Q: What does RPBE on rescaled r²SCAN geometries give for one Ar atom captured by the N monovacancy in MoN (Pnma, No. 62) (Ar coordinated by 6 Mo and 8 N) (remark: not checked against measurements; the small cell strains the interstitial, raising its energy)?
A: The binding energy Eb between the vacancy and the Ar interstitial (zero-point vibrations omitted, positive if binding is favourable) is 3.53 eV and the vacancy trap binding energy for the argon interstitial (attraction positive, r2SCAN ZPVE included) is 3.53 eV.

Task: estimate the r²SCAN+rVV10 on rescaled r²SCAN geometries result for one Ar atom captured by the Si monovacancy in CoSi₂ (Fm-3m, No. 225) (Ar coordinated by 4 Co and 6 Si) (remark: not checked against measurements).
Answer: binding energy Eb between the vacancy and the Ar interstitial (zero-point vibrations omitted, positive if binding is favourable) 2.20 eV and vacancy trap binding energy for the argon interstitial (attraction positive, r2SCAN ZPVE included) 2.20 eV